HgSO₄ (Pmn2₁, #31) by r2SCANh → high-frequency dielectric constant 3.36, frequency of the lowest-lying optic mode at the zone centre 42 cm⁻¹, ω_max(Γ) with LO–TO splitting 1218 cm⁻¹
Cd₂SnGeP₄ (I4̄, #82) by r2SCAN → high-frequency dielectric constant 10.78, frequency of the lowest-lying optic mode at the zone centre 62 cm⁻¹, ω_max(Γ) with LO–TO splitting 376 cm⁻¹, maximum eigenvalue of the total (electronic + ionic) static dielectric tensor 13.41
AgBSe₂ (I4̄2d, #122) by r2SCANh → high-frequency dielectric constant 7.55, frequency of the lowest-lying optic mode at the zone centre 30 cm⁻¹, ω_max(Γ) with LO–TO splitting 611 cm⁻¹
Sr₂MnHfO₆ (I4/m, #87) by HSE06, on the structure from r2SCAN → high-frequency dielectric constant 4.89
ZrAuIn (F-43m) by r2SCAN → high-frequency dielectric constant 20.70, frequency of the lowest-lying optic mode at the zone centre 154 cm⁻¹, ω_max(Γ) with LO–TO splitting 185 cm⁻¹, maximum eigenvalue of the total (electronic + ionic) static dielectric tensor 23.6
pyrochlore Ca₂Ta₂O₇ by r2SCAN → high-frequency dielectric constant 4.48, frequency of the lowest-lying optic mode at the zone centre 53 cm⁻¹, ω_max(Γ) with LO–TO splitting 911 cm⁻¹
Cd₄TeSe₃ (Pmm2, #25) by B3LYP → high-frequency dielectric constant 6.74, frequency of the lowest-lying optic mode at the zone centre 39 cm⁻¹, ω_max(Γ) with LO–TO splitting 189 cm⁻¹
Ca₃Ga₄O₉ (Cmm2, #35) by r2SCAN0 → high-frequency dielectric constant 3.01, frequency of the lowest-lying optic mode at the zone centre 61 cm⁻¹, ω_max(Γ) with LO–TO splitting 827 cm⁻¹
orthorhombic Bi₂SiO₅ (Cmc2₁, #36) by r2SCAN → high-frequency dielectric constant 4.56, frequency of the lowest-lying optic mode at the zone centre 54 cm⁻¹, ω_max(Γ) with LO–TO splitting 1076 cm⁻¹, mean wavenumber of the polar vibrational modes 80 cm⁻¹
TiSb12O20 (I23) by r2SCANh → high-frequency dielectric constant 5.41, frequency of the lowest-lying optic mode at the zone centre -73 cm⁻¹, ω_max(Γ) with LO–TO splitting 733 cm⁻¹
Ba₂Nb₂TeO₁₀ (Pbca, #61) by r2SCANh → high-frequency dielectric constant 3.66, frequency of the lowest-lying optic mode at the zone centre 43 cm⁻¹, ω_max(Γ) with LO–TO splitting 905 cm⁻¹
Sr₅W₂N₇ (P1̄, #2) by r2SCAN → high-frequency dielectric constant 5.09, frequency of the lowest-lying optic mode at the zone centre 71 cm⁻¹, ω_max(Γ) with LO–TO splitting 903 cm⁻¹, lowest polar phonon frequency 71 cm⁻¹, static birefringence 0.655
Ba₃Fe₂WO₉ (P6₃mc, #186) by HSE06, on the structure from r2SCAN+U → high-frequency dielectric constant 4.70
BaBi₂O₆ (P3̄1m, #162) by r2SCAN → high-frequency dielectric constant 3.97, frequency of the lowest-lying optic mode at the zone centre 86 cm⁻¹, ω_max(Γ) with LO–TO splitting 574 cm⁻¹
Rb₂Ti₆O₁₃ (C2/m, #12) by r2SCANh → high-frequency dielectric constant 4.54, frequency of the lowest-lying optic mode at the zone centre 72 cm⁻¹, ω_max(Γ) with LO–TO splitting 957 cm⁻¹
Sr₂Ti₃O₈ (Cmm2, #35) by HSE06 → high-frequency dielectric constant 4.69, frequency of the lowest-lying optic mode at the zone centre 86 cm⁻¹, ω_max(Γ) with LO–TO splitting 885 cm⁻¹
chalcopyrite CuGaS₂ (I4̄2d, #122) by r2SCAN → high-frequency dielectric constant 7.41, frequency of the lowest-lying optic mode at the zone centre 84 cm⁻¹, ω_max(Γ) with LO–TO splitting 390 cm⁻¹, mean wavenumber of the polar vibrational modes 298 cm⁻¹; vs experimental value: electronic permittivity 6.15 (chalcopyrite)
Ba₃La₄O₉ (R3, #146) by HSE06 → high-frequency dielectric constant 3.72, frequency of the lowest-lying optic mode at the zone centre 42 cm⁻¹, ω_max(Γ) with LO–TO splitting 601 cm⁻¹
PbPr₂Se₄ (I4̄2d, #122) by HSE06 → high-frequency dielectric constant 9.70, frequency of the lowest-lying optic mode at the zone centre 29 cm⁻¹, ω_max(Γ) with LO–TO splitting 202 cm⁻¹
Ca₂LaTaO₆ (Pc, #7) by r2SCANh → high-frequency dielectric constant 3.93, frequency of the lowest-lying optic mode at the zone centre 72 cm⁻¹, ω_max(Γ) with LO–TO splitting 767 cm⁻¹
ZnGaPS (R3m) by r2SCANh → high-frequency dielectric constant 6.90, frequency of the lowest-lying optic mode at the zone centre 79 cm⁻¹, ω_max(Γ) with LO–TO splitting 409 cm⁻¹
antifluorite Mg₂Ge by HSE06 → high-frequency dielectric constant 13.51, frequency of the lowest-lying optic mode at the zone centre 218 cm⁻¹, ω_max(Γ) with LO–TO splitting 270 cm⁻¹; vs experimental value: electronic permittivity 13.9
Ag₂SO₃ (P2₁/c, #14) by r2SCAN → high-frequency dielectric constant 4.25, frequency of the lowest-lying optic mode at the zone centre 42 cm⁻¹, ω_max(Γ) with LO–TO splitting 1037 cm⁻¹
Mg2CdS3 (Fdd2) by r2SCAN → high-frequency dielectric constant 4.25